First-principles data

* first intermediate in the aqueous cleavage of the B-N bond of B(NH2)(OH)-NHB(NH2)2 (a cluster model of boron nitride) by HF, 3 further explicit waters, etchant at 1 mol/L, associative path; at this point: adduct: ωB97M-V/SMD//B3LYP-D4 WBI(B–N_leaving) 0.84, charge of the central B in Knizia's intrinsic atomic orbital scheme 0.90 e, net atomic charge of the leaving N from IAO population analysis -0.87 e, Wiberg bond index of the newly formed B–F bond 0.68